Computed values

compound & symmetry & theory & result \\
\hline
Y6AuSe2S3 & C2/m & r2SCAN & DOS(E$_{F}$) (with SOC) 0.31 per eV per atom \\
ZrCo & Pnma & r2SCAN & Zr 4d partial density of states at the Fermi level per eV per Zr atom 0.44; Co 3d partial density of states at the Fermi level per eV per Co atom 0.32 \\
C$_{16}$H$_{28}$CoN$_{10}$O$_{10}$ & P-1 & r2SCAN+rVV10 & atomic volume 8.8 A^3/atom \\
La2Pt3Al5 & Ibam & r2SCAN & ρλ along the worst axis 41.7 ×10⁻¹⁶ Ω m² \\
Lu(SeO$_{3}$)F & P2$_{1}$/m & r2SCAN & first-neighbor distance r(Se–O) 1.67 Å; first-neighbor distance r(Lu–F) 2.14 Å \\
PdPtZn & Cm & r2SCAN & Im ε$_{inter}$ at ħω = 3 eV 9.9; Im ε$_{inter}$ at ħω = 5 eV 5.9 \\
KCrSn$_{2}$Cl$_{8}$ & P-1 & r2SCAN+U+rVV10 & 5p-projected electron count per Sn site in the occupied bands 1.3; 3p-projected electron count per Cl site in the occupied bands 5.5; occupied Cl 3p band center relative to the valence band maximum -2.40 eV \\
C$_{20}$H$_{30}$Br$_{2}$Th & Fmm2 & r2SCAN+rVV10 & 4p-projected electron count per Br site in the occupied bands 5.4; occupied Br 4p band center relative to the valence band maximum -2.04 eV \\